DFT results

one-shot HSE06 on r²SCAN+rVV10 orbitals and geometries run on free-standing (101) slab of tetragonal (P42/nmc) ZrO2 with 8 cation layers, Miller indices refer to a 3.6 × 3.6 × 5.2 Å cell, 4 O per 45 Å² cell on each surface replaced by 2 F each (remark: this method missed its lab check; it may have no barrier to the lower form; only metastable; the k-mesh can miss a band edge) finished: IE from the bulk valence band edge (lower-E_vac face) = 9.03 eV
r²SCAN+rVV10 run on freestanding ZrO2 membrane with (100) faces and 6 cation layers, derived from the polar oIII polymorph (Pca2_1), P ∥ c, bare 1×2 surface cell (51 Å²), 1 Hf_Zr in the outermost cation layer (remark: not checked against measurements; the doped film is only metastable; the k-mesh can miss a band edge) finished: vacuum level on the side nearer the dopants minus the valence band edge energy = 7.56 eV, ionisation energy of the far face = 7.51 eV, electron affinity χ on the dopant side = 3.61 eV, EEA at the face opposite the dopant side = 3.57 eV, calculated band gap Eg (counting any surface states) = 3.94 eV
one-shot HSE06 on r²SCAN+rVV10 orbitals and geometries run on free-standing Hf0.5Zr0.5O2 slab (parent phase: monoclinic P21/c, orientation: (-111), cation layers: 6), Hf and Zr in alternate planes, with 2 H2O taken up on each face, doped with 1 La for Hf and 1 interstitial H per 44 Å² cell, dopants in the middle layers (remark: not checked against measurements; sensitive to the arrangement of H; the k-mesh can miss a band edge) finished: IE on the side of the slab with the higher vacuum level before doping = 6.72 eV, ionisation energy at the face with the lower vacuum level before doping = 7.36 eV, χ at the face whose vacuum level was higher before doping = 1.67 eV, electron affinity at the face with the lower pre-doping vacuum level = 2.31 eV, calculated band gap Eg (counting any surface states) = 5.05 eV
one-shot HSE06 on r²SCAN+rVV10 orbitals and geometries run on free-standing ZrO2 slab (parent phase: monoclinic P21/c, orientation: (001), cation layers: 6), p(2×1), clean surfaces, 1 Y on Zr sites plus 1 H interstitial per 54 Å², dopants in the top cation layer (remark: not checked against measurements; the k-mesh can miss a band edge) finished: vacuum level on the side nearer the dopants minus the valence band edge energy = 7.63 eV, ionisation energy of the far face = 8.86 eV, electron affinity χ on the dopant side = 2.15 eV, EEA at the face opposite the dopant side = 3.38 eV, calculated band gap Eg (counting any surface states) = 5.48 eV
one-shot HSE06 on r²SCAN+rVV10 orbitals and geometries run on a free-standing (0001) film of 7 cation layers cut from wurtzite (P63mc) AlN, 2×2 cell, with 3 × (OH⁻ added on the positive face and H⁺ added on the negative face), doped with 1 Ga for Al per 33 Å² cell, dopants in the outermost cation layer at the polarization's negative face (remark: not checked against measurements; sensitive to the arrangement of H; the k-mesh can miss a band edge) finished: ionization energy at the positive polar face = 6.02 eV, ionization potential of the negatively polarized surface = 4.17 eV, electron affinity (EA) on the face with positive polarisation charge = 2.70 eV, χ (P⁻ surface) = 0.85 eV, calculated band gap Eg (counting any surface states) = 3.32 eV
one-shot HSE06 on r²SCAN+rVV10 orbitals and geometries run on unsupported w-ZnO(0001) film (P6_3mc, 10 cation layers), 2×2 slab model with a 36 Å² cross section, F⁻/H⁺ added to the positive/negative side, 2 per side (remark: this method missed its lab check; sensitive to the arrangement of H; the k-mesh can miss a band edge) finished: bulk-referenced ionization potential of the positively polarized surface = 8.20 eV, ionization energy from the bulk VBM at the negative polar surface = 5.72 eV
r²SCAN+rVV10 run on a free-standing (001) film of 6 cation layers cut from α-PbO2-type (Pbcn) GeO2, indexed on a 4.3 × 5.3 × 4.8 Å cell, 2×1 cell, with 5 H2O taken up on each face per 46 Å² cell (remark: the same calculation in HSE06 missed its lab check; some molecules are loosely bound and turn easily; sensitive to the arrangement of H; the k-mesh can miss a band edge) finished: bulk-referenced ionization potential (average of the two surfaces) = 7.33 eV